Calculated properties

OH-terminated α-cristobalite SiO2(101) with 4.9 single Si-OH groups per nm², band of the Ru-N stretch of NH bonded to N and Ru (one mode per cell) at the reacting site after the step O-Ru(EtCp)* + N2H4 → O-Ru(NHNH2)* + EtCpH (earlier: Ru(EtCp)(dmpd) binds at O-H and loses dmpd as Hdmpd; dmpd = 2,4-dimethylpentadienyl), cell area 1.6 nm²
functional: rev-vdW-DF2
remark: the product may have lower forms
mean length of the stretching bonds: 2.008 Å

(10-10)-oriented β-Si3N4 with 4.5 NH2 and 4.5 NH surface species per nm², band of the antisymmetric N-H stretch of NH2 bonded to Si (2 modes per cell) at the reacting site after the step N-H* + HfCl4 → N-HfCl3* + HCl, cell area 1.3 nm²
functional: PBEsol
remark: the product may have lower forms
mean length of the stretching bonds: 1.020 Å

Ru(0001), with a quarter layer of O in hcp hollows (2×2), band of the C-H stretch of CH3 bonded to N (the 3rd highest in wavenumber of 3 such; one mode per cell) at the reacting site after the step Ti(NMe2)4 → Ti(NMe2)3* + NMe2*, cell area 1.0 nm²
functional: rev-vdW-DF2
remark: the product may have lower forms
mean length of the stretching bonds: 1.137 Å

Rh(111) with no preadsorbed species, band of the C-O stretch of CO bonded to Ni (one mode per cell) at the reacting site after the step Ni(CO)4 → Ni(CO)3* + CO*, cell area 1.0 nm²
functional: r²SCAN+rVV10
remark: the product may have lower forms
mean length of the stretching bonds: 1.138 Å
Cartesian force constant between the bond's two atoms (along the bond): 111.3 eV/Å²

Si(100)-(2×1), with one H on each dimer atom, band of the Si-H stretch of SiH bonded to three Si (4 modes per cell) at the reacting site after the step Si-H* + MoOCl4 → Si-MoOCl3* + HCl, 1.2 nm² cell
functional: rev-vdW-DF2
remark: the product may have lower forms
mean length of the stretching bonds: 1.501 Å

otherwise H-terminated Ge(110), band of the Ge-H stretch of GeH bonded to three Ge (one mode per cell) beside the reacting site before the step AsH3(g) → AsH2* + H* (at two bonded surface atoms (bare Ge and bare Ge)), cell area 1.4 nm²
functional: PBEsol
mean length of the stretching bonds: 1.558 Å

bare β-Ga2O3(010), band of the antisymmetric Ga-N stretch of N bonded to two C and two Ga (mixed with the skeletal bend at N bonded to two C and two Ga; skeletal bend at Ga bonded to N and three O; one mode per cell) at the reacting site after the step SiMe3(NMe2) → SiMe3* + NMe2*, 1.4 nm² cell
functional: PBEsol
remark: the product may have lower forms
mean length of the stretching bonds: 2.019 Å

hydroxylated hexagonal La2O3(0001) surface with 10.0 OH/nm², band of the Hf-O stretch of OH bonded to Hf and La (one mode per cell) at the reacting site after the step O-H* + O-HfCl3* → (O)2HfCl2* + HCl (earlier: HfCl4 binds at O-H and loses Cl as HCl), cell area 1.2 nm²
functional: PBEsol
remark: one of several forms of this termination; the product may have lower forms
mean length of the stretching bonds: 2.114 Å